Computed values

[PET-MAD-S 1.6 (machine-learned potential)] Nb2WSi6 (C222): lowest optical phonon at the zone centre (negative if imaginary) = 167.6 cm⁻¹
[PET-OMAD-S+D3(BJ) (machine-learned potential)] zinc-blende InSb (F-43m), +1% uniaxial strain along [110]: lowest optical phonon at the zone centre (negative if imaginary) = 181.4 cm⁻¹, mean lattice thermal conductivity at 300 K = 12.95 W/(m K), mean lattice thermal conductivity at 300 K with a single isotope of each element = 13.03 W/(m K); vs measured: unstrained InSb (F-43m): thermal conductivity 0.166 W/(cm K) (298 K)
[PBEsol] Sc3Zn2Ga (P-3m1), (0001)-plane biaxial strain: +1.6%: lowest optical phonon at the zone centre (negative if imaginary) = 99.96 cm⁻¹
[r2SCAN] Ba2ScBiO6 (R-3), (0001)-plane biaxial strain: -2%: lowest optical phonon at the zone centre (negative if imaginary) = -46.61 cm⁻¹
[MACE-MPA-0 (machine-learned potential)] ScPtPdZn (I-4m2): lowest optical phonon at the zone centre (negative if imaginary) = 98.11 cm⁻¹
[HSE06] MoGeSi (P-62m): lowest optical phonon at the zone centre (negative if imaginary) = -71.10 cm⁻¹
[PET-OMat-S (machine-learned potential)] MgAg2Al2 (C2/m), at 4.5 gigapascals: lowest optical phonon at the zone centre (negative if imaginary) = 63.72 cm⁻¹
[PBEsol] ScLiGa2 (R-3m): lowest optical phonon at the zone centre (negative if imaginary) = 150.7 cm⁻¹, resistivity from phonons at 300 K (in the basal plane) = 33.88 μΩ cm, resistivity from phonons at 300 K (along c) = 25.64 μΩ cm, electron-phonon coupling constant λ = 0.417, electrons' mean free path at 300 K = 6.397 nm
[PET-OMAD-S (machine-learned potential)] CdSnPAs (I212121), (100)-plane biaxial strain: +2%: lowest optical phonon at the zone centre (negative if imaginary) = 51.90 cm⁻¹
[r2SCAN] Ba2Zn2AsSbF2 (P4mm), uniaxial strain ε = -0.5% along [100] (remark: doubtful: the k-mesh, or the interpolation on it, may be too coarse): lowest optical phonon at the zone centre (negative if imaginary) = -52.77 cm⁻¹
[PBEsol] Hg4SSe2Te (R3m): lowest optical phonon at the zone centre (negative if imaginary) = 17.19 cm⁻¹
[PBEsol] fluorite-type platinum dialuminide (Fm-3m), uniaxial [001] strain of -3.6%, laterally clamped: lowest optical phonon at the zone centre (negative if imaginary) = 254.8 cm⁻¹
[PBEsol] YScCuNi (F-43m): lowest optical phonon at the zone centre (negative if imaginary) = 76.35 cm⁻¹, electron-phonon coupling constant λ = 0.584, electrons' mean free path at 300 K = 3.705 nm
[PET-OMAD-S (machine-learned potential)] Zn4SnS5 (I4/mmm): lowest optical phonon at the zone centre (negative if imaginary) = -56.64 cm⁻¹
[r2SCAN] InAl2B2N5 (Imm2), uniaxial strain ε = -3% along [001]: lowest optical phonon at the zone centre (negative if imaginary) = 136.1 cm⁻¹
[SevenNet-l3i5 (machine-learned potential)] Sn3CdSSe3 (R3m): lowest optical phonon at the zone centre (negative if imaginary) = 27.77 cm⁻¹